Computed values

| compound | symmetry | method | transition temperature T$_{c}$ calculated with μ* set to 0.10 [K] | transition temperature T$_{c}$ calculated with μ* set to 0.16 [K] |
|---|---|---|---|---|
| SrAl$_{4}$ | I4/mmm, #139 | r2SCAN | 0.25 | 0.00 |